orthorhombic RhInGa2 (No. 63); r2SCAN; ωp: 4.52 eV; vF,rms: 6.84 ×10⁵ m/s; interconnect figure of merit ρλ: 17.5 ×10⁻¹⁶ Ω m²; minimum unscreened plasma frequency: 3.60 eV; max. plasma freq.: 4.97 eV; resistivity–mean free path product along the best axis: 15.0 ×10⁻¹⁶ Ω m²
monoclinic Ti8CN2 (No. 12); r2SCAN; Ti 3d PDOS at EF (states/eV/Ti atom): 0.50; C 2p PDOS at EF (states/eV/C atom): 0.042; N 2p PDOS at EF (states/eV/N atom): 0.027